DFT (PBEsol) gives (100) cleavage through a layer of substitutional Si on Fe sites in cubic Fe in Im-3m (Si coverage 3.22 atoms nm⁻² or 1 per 4 primitive 1×1 cells, no net cell charge, cleavage through a 1.39 Å interlayer gap) (remark: not checked against measurements) a rigid ΔW$_{sep}$ per Si atom (doped minus pure crystal) of -0.56 eV, a theoretical cohesive strength for rigid-block separation of 39.2 GPa and a relative change in cohesive strength (peak traction) vs. the pure crystal of -4.5 %.